Simulation summary

formula	system	functional	on-site force constant of Ge (in any direction) [eV/Å²]
3C-carborundum	Ge_C defect, neutral	r2SCAN	27.5